First-principles data

Task: estimate the r²SCAN result for the neutral point defect Geᵢ in Sr₂AgGe₂ (space group #12) (30-atom cell).
Answer: average DOS within approximately ±0.4 eV of the Fermi level 0.315 states/eV per atom

Q: What does vdW-DF2 give for a neutral H vacancy (6-fold site) in Cs2MgH4 (space group I4/mmm) (63-atom cell) (remark: doubtful: a missing or small moment may come from starting with too little spin, or none)?
A: The total magnetization of the cell is 0.000 Bohr magnetons and the largest single-site spin moment (m_max) is 0.000 Bohr magnetons.

Task: estimate the GW (G0W0@r2SCAN) result for Mg2Mn2TeSe3 (space group Fmm2) (remark: not the ground state).
Answer: theoretical band gap Eg 2.5 eV

Q: What does B3PW91 give for Na substituting for K in Rb3KAg2Sb2 (space group Pm) (1 in 4)?
A: The theoretical largest eigenvalue gap in the neighborhood of the Fermi level is 2.149 eV and the theoretical ε(lowest unoccupied) − ε(highest occupied) is 2.149 eV.

Q: What does r2SCANh give for ramsdellite TiO2 (space group Pnma)?
A: The theoretical largest eigenvalue gap in the neighborhood of the Fermi level is 3.817 eV and the theoretical ε(lowest unoccupied) − ε(highest occupied) is 3.817 eV.
Experiment gives TiO2 (anatase, I41/amd) a band gap of 3.2 eV.

Task: estimate the HSE06 result for SnSeTe(010) surface (space group #62) (8.0 Å film).
Answer: theoretical lowest direct bandgap 1.023 eV

Task: estimate the LDA result for BaNiPdP₄ (space group #119).
Answer: theoretical band gap Eg 0.0 eV

Q: What does PBEsol give for the neutral point defect V(Hf) (site 1 of 4) in a sheet of Hf₄TiSSe₉ (30-atom cell) (remark: doubtful)?
A: The work function φ is 5.7 eV.

Q: What does MS-B86bl give for Na₃SmBr₆(112̄0) surface (space group #148) (3.7 Å film)?
A: The ionization energy is 6.4 eV.

Q: What does LDA give for Mg₂Cd₂ZnS₃Se₂ (space group #8) (remark: doubtful)?
A: The harmonic mean of the directional hole effective masses is 0.383 m₀.

Task: estimate the HSE06 result for a neutral Se-on-Ta antisite (next to 6 Se) in TaWSe3Te (space group P3m1) (36-atom cell) (remark: doubtful: the cells may differ in a second way, such as a distortion that only some of them made, so their differences needn't come from the stated change).
Answer: average DOS within approximately ±0.4 eV of the Fermi level 0.152 states/eV per atom

Q: What does r²SCAN give for SnSi₃(100) surface (space group #59) (10.1 Å film, hydrogen-capped)?
A: The ionization energy is 4.8 eV.

Q: What does HSE06 give for Ta₂NbW₅Ge₂Si₁₄ (space group #99) (far pair) (remark: doubtful: it includes the strain energy of another functional's geometry)?
A: The E_int of the pair (< 0 for attraction) is -0.009 eV.

Q: What does HSE06 give for the point defect Ta(Ti) in TiNi₂Al₃ (space group #123) (1 in 4)?
A: The average DOS within approximately ±0.4 eV of the Fermi level is 0.358 states/eV per atom.

Task: estimate the MACE-MPA-0 (machine-learned potential) result for Cd₂Hg₂SeTe₃ (space group #115).
Answer: heat of formation -0.4 eV/atom

Task: estimate the PBEsol result for Nb₄SnSe₈ (space group #216).
Answer: theoretical ε(lowest unoccupied) − ε(highest occupied) 0.000 eV

Q: What does r²SCAN give for Ga₅N₂Sb₃ (space group #8)?
A: The heat of formation is 0.0 eV/atom.

Task: estimate the HSE06 result for a neutral Mg vacancy (site 2 of 4) in Mg7CuO8 (space group P4/mmm) (64-atom cell, from the pure elements) (remark: doubtful: it includes the strain energy of another functional's geometry).
Answer: defect formation energy 7.2 eV

Task: estimate the HISS result for Hf₂NiAsP(101̄0) surface (space group #194) (9.8 Å film).
Answer: theoretical band gap Eg 0.0 eV

Q: What does PBEsol+DMFT give for MnAuAg (space group #107)?
A: The maximum long-time d-shell magnetic moment in the paramagnetic phase is 3.835 Bohr magnetons and the maximum short-time (τ = 0) d-shell moment is 3.922 Bohr magnetons.

Q: What does rev-vdW-DF2 give for GeBiSbTe₄ (space group #6)?
A: The mean atomic volume is 32 Å^3/atom.

Q: What does r²SCAN give for ScAl₅N₆(101̄0) surface (space group #157) (14.3 Å film)?
A: The γ_surf is 2.4 J m-2.

Q: What does r²SCAN give for the neutral point defect V(K) (12-fold site) in gamma-salt of tartar (24-atom cell)?
A: The average outward breathing displacement of the defect's nearest neighbours is 0.117 Å and the greatest distance moved by any host atom is 0.384 Å.

Q: What does HSE06 give for tetragonal iron disilicide(101) surface (9.5 Å film)?
A: The average DOS within approximately ±0.2 eV of the Fermi level is 0.185 states/eV per atom.

Q: What does HSE06 give for the point defect Re(Ti) in Ti₄Co₇Ge₆ (space group #229) (1 in 8)?
A: The average DOS within approximately ±0.4 eV of the Fermi level is 0.440 states/eV per atom.

Q: What does r²SCAN give for the point defect W(Sc) (15-fold site) in Sc₅Si₃ (space group #193) (1 in 30)?
A: The average DOS within approximately ±0.4 eV of the Fermi level is 0.598 states/eV per atom.

Task: estimate the r²SCAN result for MnPt₅Ni₆ (space group #65) (remark: doubtful).
Answer: mean atomic volume 13 Å^3/atom

Task: estimate the r2SCAN+rVV10 result for TiAuAl₂ (space group #123).
Answer: theoretical band gap Eg 0.0 eV

Q: What does HSE06 give for a (100) thin film of Na₃H₂I (about 9 Å thick (on the ordered crystal's own axes), with Rb for the outermost Na)?
A: The ionization energy is 4.2 eV.

Task: estimate the r²SCAN result for CdZnS₂(010) surface (space group #26) (13.8 Å film).
Answer: ionization energy 6.1 eV

Task: estimate the HSEsol result for the point defect Mg(Co) in Heusler FeCo₂Ge (space group #225) (25% Mg).
Answer: average DOS within approximately ±0.4 eV of the Fermi level 0.287 states/eV per atom, near-EF spin polarization -25.15 %, total magnetization of the cell 10.28 Bohr magnetons and largest single-site spin moment (m_max) 3.095 Bohr magnetons

Task: estimate the HSE06 result for YbAu₃(100) surface (space group #59) (9.9 Å film).
Answer: work function φ 3.9 eV